{"compound": "(112̄0)-oriented AgBaSi surface", "space_group": "P6₃/mmc", "system": "8.7 Å slab", "method": "PBEsol", "surface energy [J m⁻²]": 0.85}